Simulation summary

Task: estimate the r2SCAN meta-GGA result for YCoAl4 in Pmma.
Answer: electron occupation of the 4d subshell per yttrium atom 2.3, mean energy of the filled yttrium 4d states measured from the Fermi level -2.77 eV, electron occupation of the 3d subshell per cobalt atom 8.1, mean energy of the filled cobalt 3d states measured from the Fermi level -2.28 eV, electron occupation of the 3p subshell per aluminum atom 2.2 and mean energy of the filled aluminum 3p states measured from the Fermi level -3.92 eV

Task: estimate the r2SCAN meta-GGA result for Ca8RhAg2 in C2/m.
Answer: electron occupation of the 4d subshell per rhodium atom 9.1, mean energy of the filled rhodium 4d states measured from the Fermi level -1.84 eV, electron occupation of the 4d subshell per silver atom 9.9 and mean energy of the filled silver 4d states measured from the Fermi level -4.94 eV